Simulation summary

SiBrCl(a) → SiCl(a) + Br(a) on the Si-terminated (110) face of Mo<sub>3</sub>Si by optB88-vdW//rev-vdW-DF2 (remark: not checked against measurements) -> surface reaction energy ΔE, each adsorbate in its own cell -0.03 eV